Computed values

We ran harmonic transition-state theory on rev-vdW-DF2 on the reaction Ti(CH3CH(CH3)O)3* → Ti(CH3CH(CH3)O)2* + CH3CH(CH3)O* on Al-terminated γ-TiAl(110) (remark: this method missed its lab check on barriers; the program warned about an electronic state) and found that its log10 of the forward rate constant in s⁻¹ at 200 °C is 2.3, its log10 of the forward rate constant in s⁻¹ at 300 °C is 4.0, its log10 of the forward rate constant in s⁻¹ at 400 °C is 5.2 and its log10 of the reverse rate coefficient in s⁻¹ per surface site at 300 °C, for unit coverages of the reacting species is 8.4.

We ran harmonic transition-state theory on optB88-vdW//rev-vdW-DF2 on dissociation of adsorbed TaI5 into TaI4* and I* on Al-terminated Al3Ta(110) (remark: the same calculation in rev-vdW-DF2 missed its lab check on barriers) and found that its log10 of the forward rate constant in s⁻¹ at 200 °C is 10.8, its log10 of the forward rate constant in s⁻¹ at 300 °C is 11.1, its log10 of the forward rate constant in s⁻¹ at 400 °C is 11.3, its log10 of the reverse rate coefficient in s⁻¹ per surface site at 300 °C, for unit coverages of the reacting species is -0.9 and its log₁₀ of the surface reaction probability per collision from the gas phase at 300 °C is 0.0.

We ran harmonic transition-state theory on optB88-vdW//rev-vdW-DF2 on the reaction CH2C(O)O* + O* → CHC(O)O* + OH* on the Rh(111) surface (remark: the same calculation in rev-vdW-DF2 missed its lab check on barriers) and found that its log10 of the forward rate coefficient in s⁻¹ per surface site at 200 °C, for unit coverages of the reactants is -4.0, its log10 of the forward rate coefficient in s⁻¹ per surface site at 300 °C, for unit coverages of the reactants is -1.0, its log10 of the forward rate coefficient in s⁻¹ per surface site at 400 °C, for unit coverages of the reactants is 1.1 and its log10 of the reverse rate coefficient in s⁻¹ per surface site at 300 °C, for unit coverages of the reacting species is 2.9.

When the elementary step cyclo[CH(O)CHCHCHCH]* → cyclo[CCHCH(O)CHCH]* + H* on the W(110) surface is calculated with harmonic transition-state theory on optB88-vdW//rev-vdW-DF2 (remark: the same calculation in rev-vdW-DF2 missed its lab check on barriers), the log10 of the forward rate constant in s⁻¹ at 200 °C is 5.4, the log10 of the forward rate constant in s⁻¹ at 300 °C is 6.7, the log10 of the forward rate constant in s⁻¹ at 400 °C is 7.7 and the log10 of the reverse rate coefficient in s⁻¹ per surface site at 300 °C, for unit coverages of the reacting species is 4.3.

We ran harmonic transition-state theory on r2SCAN+rVV10//rev-vdW-DF2 on Mo(NH)Cl2* rearrangement to Mo(HCl)NCl* over Mo/N-terminated β-Mo2N(001) (remark: the same calculation in rev-vdW-DF2 missed its lab check on barriers; only an estimate, as no saddle converged) and found that its log10 of the forward rate constant in s⁻¹ at 200 °C is -8.7, its log10 of the forward rate constant in s⁻¹ at 300 °C is -4.8, its log10 of the forward rate constant in s⁻¹ at 400 °C is -2.1 and its lg(k_rev/s⁻¹) at 300 °C is 10.7.

We ran harmonic transition-state theory on r2SCAN+rVV10//rev-vdW-DF2 on the reaction Mo((CH3)3CN)(N(CH3)2)* → Mo(N(CH3)2)* + (CH3)3CN* on Si-terminated Mo3Si(110) (remark: the same calculation in rev-vdW-DF2 missed its lab check on barriers; the barrier may be too low, as DFT didn't follow the whole path) and found that its log10 of the forward rate constant in s⁻¹ at 200 °C is 2.6, its log10 of the forward rate constant in s⁻¹ at 300 °C is 4.5, its log10 of the forward rate constant in s⁻¹ at 400 °C is 5.8 and its log10 of the reverse rate coefficient in s⁻¹ per surface site at 300 °C, for unit coverages of the reacting species is 7.7.

We ran harmonic transition-state theory on RPBE//rev-vdW-DF2 on breakdown of CH3CH already adsorbed on Ni/Si-terminated NiSi(111) into CH3* and CH* and found that its log10 of the forward rate constant in s⁻¹ at 200 °C is -8.4, its log10 of the forward rate constant in s⁻¹ at 300 °C is -4.7, its log10 of the forward rate constant in s⁻¹ at 400 °C is -2.1 and its log10 of the reverse rate coefficient in s⁻¹ per surface site at 300 °C, for unit coverages of the reacting species is -9.8.

When the surface step Co(CH2CHCH2)* + H* → Co* + CH3CHCH2* on the Co/Si-terminated CoSi(100) surface is calculated with harmonic transition-state theory on rev-vdW-DF2 (remark: this method missed its lab check on barriers; the saddle is only one stage's, and another may be higher; DFT didn't follow the whole path; the saddle is mainly another motion than the bond's breaking), the log10 of the forward rate coefficient in s⁻¹ per surface site at 200 °C, for unit coverages of the reactants is 2.0, the log10 of the forward rate coefficient in s⁻¹ per surface site at 300 °C, for unit coverages of the reactants is 3.9, the log10 of the forward rate coefficient in s⁻¹ per surface site at 400 °C, for unit coverages of the reactants is 5.3 and the log10 of the reverse rate coefficient in s⁻¹ per surface site at 300 °C, for unit coverages of the reacting species is 8.8.

We ran harmonic transition-state theory on optB88-vdW//rev-vdW-DF2 on CH2CO(a) → CH2(a) + CO(a) on the iridium (111) surface (remark: the same calculation in rev-vdW-DF2 missed its lab check on barriers) and found that its log10 of the forward rate constant in s⁻¹ at 200 °C is 9.2, its log10 of the forward rate constant in s⁻¹ at 300 °C is 10.1, its log10 of the forward rate constant in s⁻¹ at 400 °C is 10.7, its log10 of the reverse rate coefficient in s⁻¹ per surface site at 300 °C, for unit coverages of the reacting species is 0.9 and its log₁₀ of the surface reaction probability per collision from the gas phase at 300 °C is 0.0.

We ran harmonic transition-state theory on r2SCAN+rVV10//rev-vdW-DF2 on the reaction Ru(Me-amd)* + O* → Ru(CH3NC(CH3)NCH2)* + OH* on Ru(0001) (Me-amd: N,N'-dimethylacetamidinate) (remark: the same calculation in rev-vdW-DF2 missed its lab check on barriers; the barrier may be too low, as DFT didn't follow the whole path) and found that its log10 of the forward rate coefficient in s⁻¹ per surface site at 200 °C, for unit coverages of the reactants is -4.3, its log10 of the forward rate coefficient in s⁻¹ per surface site at 300 °C, for unit coverages of the reactants is -1.0, its log10 of the forward rate coefficient in s⁻¹ per surface site at 400 °C, for unit coverages of the reactants is 1.3 and its log10 of the reverse rate coefficient in s⁻¹ per surface site at 300 °C, for unit coverages of the reacting species is 0.3.

We ran harmonic transition-state theory on r2SCAN+rVV10//rev-vdW-DF2 on Co(PF3)(a) → Co(a) + PF3(a) on the CoSi2(111) surface terminated by Si (remark: the same calculation in rev-vdW-DF2 missed its lab check on barriers; the barrier may be too low, as DFT didn't follow the whole path) and found that its log10 of the forward rate constant in s⁻¹ at 200 °C is -5.9, its log10 of the forward rate constant in s⁻¹ at 300 °C is -2.6, its log10 of the forward rate constant in s⁻¹ at 400 °C is -0.2 and its log10 of the reverse rate coefficient in s⁻¹ per surface site at 300 °C, for unit coverages of the reacting species is -0.7.

We ran harmonic transition-state theory on RPBE//rev-vdW-DF2 on the elementary step CNH2* + * → CNH* + H* on Ni(111) and found that its log10 of the forward rate constant in s⁻¹ at 200 °C is -1.8, its log10 of the forward rate constant in s⁻¹ at 300 °C is 0.7, its log10 of the forward rate constant in s⁻¹ at 400 °C is 2.4 and its log10 of the reverse rate coefficient in s⁻¹ per surface site at 300 °C, for unit coverages of the reacting species is 0.6.

When Mo(PF2)2(PF3)(a) → Mo(PF2)2(a) + PF3(a) on the molybdenum (110) surface is calculated with harmonic transition-state theory on rev-vdW-DF2 (remark: this method missed its lab check on barriers; a ligand is bound by another atom than usual; the saddle is mainly another motion than the bond's breaking; a reactant or product has no intact minimum; further bonds break past the saddle), the log10 of the forward rate constant in s⁻¹ at 200 °C is 12.1, the log10 of the forward rate constant in s⁻¹ at 300 °C is 12.2 and the log10 of the forward rate constant in s⁻¹ at 400 °C is 12.3.

When WCl_ads → W_ads + Cl_ads on tetragonal-phase WSi2(112), Si-terminated is calculated with harmonic transition-state theory on r2SCAN+rVV10//rev-vdW-DF2 (remark: the same calculation in rev-vdW-DF2 missed its lab check on barriers), the log10 of the forward rate constant in s⁻¹ at 200 °C is -3.9, the log10 of the forward rate constant in s⁻¹ at 300 °C is -1.0, the log10 of the forward rate constant in s⁻¹ at 400 °C is 1.0 and the log10 of the reverse rate coefficient in s⁻¹ per surface site at 300 °C, for unit coverages of the reacting species is 8.1.

When the reaction Al(acac)(CH3)2* → Al(acac)(CH3)* + CH3* on Al/Sc-terminated Al3Sc(111) (acac: acetylacetonate) is calculated with harmonic transition-state theory on RPBE//rev-vdW-DF2 (remark: the reactant is unbound in this method, so this means little), the log10 of the forward rate constant in s⁻¹ at 200 °C is 5.7, the log10 of the forward rate constant in s⁻¹ at 300 °C is 7.2 and the log10 of the forward rate constant in s⁻¹ at 400 °C is 8.2.

We ran harmonic transition-state theory on rev-vdW-DF2 on the reaction cyclo[CCCHCHCH]* → CCHCHCHC* on Si/Ti-terminated C54-TiSi2(131) (axes a < b < c) (remark: this method missed its lab check on barriers) and found that its log10 of the forward rate constant in s⁻¹ at 200 °C is -2.8, its log10 of the forward rate constant in s⁻¹ at 300 °C is 0.1, its log10 of the forward rate constant in s⁻¹ at 400 °C is 2.1 and its lg(k_rev/s⁻¹) at 300 °C is 3.8.

When the elementary step CHC* + * → C2* + H* on Cu(111) is calculated with harmonic transition-state theory on r2SCAN+rVV10//rev-vdW-DF2 (remark: the same calculation in rev-vdW-DF2 missed its lab check on barriers), the log10 of the forward rate constant in s⁻¹ at 200 °C is -0.6, the log10 of the forward rate constant in s⁻¹ at 300 °C is 1.8, the log10 of the forward rate constant in s⁻¹ at 400 °C is 3.5 and the log10 of the reverse rate coefficient in s⁻¹ per surface site at 300 °C, for unit coverages of the reacting species is 5.0.

When dissociation of adsorbed SiCl3I into SiCl2I* and Cl* on Si-terminated NiSi2(111) is calculated with harmonic transition-state theory on RPBE//rev-vdW-DF2 (remark: the reactant is unbound in this method, so this means little), the log10 of the forward rate constant in s⁻¹ at 200 °C is 2.6, the log10 of the forward rate constant in s⁻¹ at 300 °C is 4.5 and the log10 of the forward rate constant in s⁻¹ at 400 °C is 5.9.

When the reaction of the adsorbed tetramethylethylenediamine complex Co(tmeda)Cl2 with adsorbed AlCl2 to yield the adsorbates Co(tmeda)Cl and AlCl3 on CoAl(110) terminated by aluminum and cobalt (tmeda: tetramethylethylenediamine) is calculated with harmonic transition-state theory on rev-vdW-DF2 (remark: this method missed its lab check on barriers; a lower minimum lies just before the saddle; only an estimate, as no saddle converged), the log10 of the forward rate coefficient in s⁻¹ per surface site at 200 °C, for unit coverages of the reactants is 13.0, the log10 of the forward rate coefficient in s⁻¹ per surface site at 300 °C, for unit coverages of the reactants is 13.1 and the log10 of the forward rate coefficient in s⁻¹ per surface site at 400 °C, for unit coverages of the reactants is 13.0.

We ran harmonic transition-state theory on optB88-vdW//rev-vdW-DF2 on the reaction Ti(HI)NI3* → TiNI3* + HI* on N/Ti-terminated TiN(100) (remark: the same calculation in rev-vdW-DF2 missed its lab check on barriers; no saddle was found on the path) and found that its log10 of the forward rate constant in s⁻¹ at 200 °C is 11.7, its log10 of the forward rate constant in s⁻¹ at 300 °C is 12.0, its log10 of the forward rate constant in s⁻¹ at 400 °C is 12.3 and its log10 of the reverse rate coefficient in s⁻¹ per surface site at 300 °C, for unit coverages of the reacting species is 11.1.

We ran harmonic transition-state theory on rev-vdW-DF2 on the surface step MoO2Cl2* + Si* ⟶ MoO2Cl* + SiCl* on Mo5Si3(110) terminated by Si (remark: this method missed its lab check on barriers; a lower minimum lies just before the saddle) and found that its log10 of the forward rate coefficient in s⁻¹ per surface site at 200 °C, for unit coverages of the reactants is 8.5, its log10 of the forward rate coefficient in s⁻¹ per surface site at 300 °C, for unit coverages of the reactants is 9.5 and its log10 of the forward rate coefficient in s⁻¹ per surface site at 400 °C, for unit coverages of the reactants is 10.2.

When the elementary step Al(N(CH3)2)Cl* → N(CH3)2* + AlCl* over NiAl(110) (Al/Ni-terminated) is calculated with harmonic transition-state theory on RPBE//rev-vdW-DF2, the log10 of the forward rate constant in s⁻¹ at 200 °C is 3.1, the log10 of the forward rate constant in s⁻¹ at 300 °C is 4.9, the log10 of the forward rate constant in s⁻¹ at 400 °C is 6.2 and the log10 of the reverse rate coefficient in s⁻¹ per surface site at 300 °C, for unit coverages of the reacting species is 12.1.

We ran harmonic transition-state theory on optB88-vdW//rev-vdW-DF2 on the decomposition of chemisorbed or physisorbed Hf(NH)Cl to surface-bound HfNCl and H on Hf/N-terminated HfN(100) (remark: the same calculation in rev-vdW-DF2 missed its lab check on barriers; the program warned about an electronic state; the barrier may be too low, as DFT didn't follow the whole path) and found that its log10 of the forward rate constant in s⁻¹ at 200 °C is 1.5, its log10 of the forward rate constant in s⁻¹ at 300 °C is 3.5, its log10 of the forward rate constant in s⁻¹ at 400 °C is 4.9 and its log10 of the reverse rate coefficient in s⁻¹ per surface site at 300 °C, for unit coverages of the reacting species is 5.7.

We ran harmonic transition-state theory on RPBE//rev-vdW-DF2 on H2(ads) + I(ads) → HI(ads) + H(ads) on Si-terminated TaSi2(10-12) (remark: the surface itself rearranges) and found that its log10 of the forward rate coefficient in s⁻¹ per surface site at 200 °C, for unit coverages of the reactants is -3.6, its log10 of the forward rate coefficient in s⁻¹ per surface site at 300 °C, for unit coverages of the reactants is -1.3 and its log10 of the forward rate coefficient in s⁻¹ per surface site at 400 °C, for unit coverages of the reactants is 0.3.

When the elementary step CHOH* + * → COH* + H* on Pt(111) is calculated with harmonic transition-state theory on RPBE//rev-vdW-DF2, the log10 of the forward rate constant in s⁻¹ at 200 °C is 8.1, the log10 of the forward rate constant in s⁻¹ at 300 °C is 8.9, the log10 of the forward rate constant in s⁻¹ at 400 °C is 9.6 and the log10 of the reverse rate coefficient in s⁻¹ per surface site at 300 °C, for unit coverages of the reacting species is 2.7.

When dissociation of adsorbed AlH(CH3)I into AlH(CH3)* and I* on Al-terminated Al3Ti(110) is calculated with harmonic transition-state theory on rev-vdW-DF2 (remark: this method missed its lab check on barriers), the log10 of the forward rate constant in s⁻¹ at 200 °C is 11.3, the log10 of the forward rate constant in s⁻¹ at 300 °C is 11.4, the log10 of the forward rate constant in s⁻¹ at 400 °C is 11.5, the log10 of the reverse rate coefficient in s⁻¹ per surface site at 300 °C, for unit coverages of the reacting species is 11.9 and the log₁₀ of the surface reaction probability per collision from the gas phase at 300 °C is 0.0.

When the reaction Ti(cyclo[CCHCHCHCHCH])* → Ti* + cyclo[CCHCHCHCHCH]* on Si-terminated TiSi(210) (axes b < c < a) is calculated with harmonic transition-state theory on optB88-vdW//rev-vdW-DF2 (remark: the same calculation in rev-vdW-DF2 missed its lab check on barriers), the log10 of the forward rate constant in s⁻¹ at 200 °C is -7.7, the log10 of the forward rate constant in s⁻¹ at 300 °C is -4.0, the log10 of the forward rate constant in s⁻¹ at 400 °C is -1.3 and the log10 of the reverse rate coefficient in s⁻¹ per surface site at 300 °C, for unit coverages of the reacting species is 10.9.

We ran harmonic transition-state theory on RPBE//rev-vdW-DF2 on SiHOC(CH3)(CHC(CH3)(O))(a) → SiOC(CH3)(CHC(CH3)(O))(a) + H(a) on cobalt(0001) and found that its log10 of the forward rate constant in s⁻¹ at 200 °C is 7.1, its log10 of the forward rate constant in s⁻¹ at 300 °C is 8.2, its log10 of the forward rate constant in s⁻¹ at 400 °C is 8.9 and its log10 of the reverse rate coefficient in s⁻¹ per surface site at 300 °C, for unit coverages of the reacting species is 6.0.

When the surface step Al(CH3)2* + RuF5* → Al(CH3)2F* + RuF4* on the aluminum-terminated (100) face of RuAl is calculated with harmonic transition-state theory on optB88-vdW//rev-vdW-DF2 (remark: the same calculation in rev-vdW-DF2 missed its lab check on barriers; a lower minimum lies just before the saddle), the log10 of the forward rate coefficient in s⁻¹ per surface site at 200 °C, for unit coverages of the reactants is 10.1, the log10 of the forward rate coefficient in s⁻¹ per surface site at 300 °C, for unit coverages of the reactants is 10.6 and the log10 of the forward rate coefficient in s⁻¹ per surface site at 400 °C, for unit coverages of the reactants is 11.1.